First-principles data

vdW-DF3-opt1 predicts that CaMg2ZnBi2N6 in P1 (remark: doubtful: the gap is so narrow that the bands may be inverted) has an electron effective mass m* of 0.09 m_0. HISS gives orthorhombic Na<sub>3</sub>S<sub>2</sub>Se<sub>2</sub>Ta in Fmm2 an electron effective mass m* of 0.97 m_0. PBEsol predicts that monoclinic Ag<sub>3</sub>AuCsP<sub>2</sub>Rb in Cm has an electron effective mass m* of 0.19 m_0. PBEsol predicts that tetragonal Ag<sub>4</sub>F<sub>5</sub>Li in I4/m (remark: doubtful: the gap is so narrow that the bands may be inverted) has an electron effective mass m* of 0.80 m_0. HISS+SOC gives tetragonal F<sub>4</sub>La<sub>2</sub>S<sub>2</sub>Sr in I4/mmm an electron effective mass m* of 0.46 m_0. HSE06 gives trigonal CuLaMgP<sub>2</sub> in P3m1 an electron effective mass m* of 0.50 m_0. HSE06 predicts that rhombohedral Ca<sub>2</sub>HgTe<sub>4</sub>Zn in R3m has an electron effective mass m* of 0.13 m_0. WC predicts that Na2LaBiS4 in P2/m (remark: doubtful) has an electron effective mass m* of 0.39 m_0. r2SCAN gives tetragonal Br<sub>2</sub>CaI<sub>2</sub>Rb<sub>2</sub> in I4/mmm an electron effective mass m* of 0.35 m_0. LMBJ predicts that orthorhombic Ag<sub>2</sub>S<sub>3</sub>Si in Cmc2<sub>1</sub> has an electron effective mass m* of 0.34 m_0. r2SCAN gives monoclinic CdHgMgTe<sub>3</sub> in Cm an electron effective mass m* of 0.10 m_0. LDA predicts that PTeS2 in P1 has an electron effective mass m* of 0.35 m_0.